r²SCAN+rVV10 run on LiCr2TiSe6 (space group P-3m1), neutral Se vacancy, site 2d at 1/3 2/3 0.1, Se-rich finished: unrelaxed E_form = 2.12 eV, change in net magnetic moment = 1.3 μB
r²SCAN run on delafossite AgRhO₂, neutral v_Rh center, Rh-rich finished: unrelaxed E_form = 3.83 eV, change in net magnetic moment = 3 μB
r²SCAN run on orthorhombic NbCoP (space group Pnma, no. 62), neutral v_Co center, Co-rich finished: unrelaxed E_form = 1.08 eV, change in net magnetic moment = -2.4 μB
r²SCAN run on orthorhombic barium monosilicide (space group Cmcm, no. 63), neutral v_Ba center, Ba-rich finished: unrelaxed E_form = 2.32 eV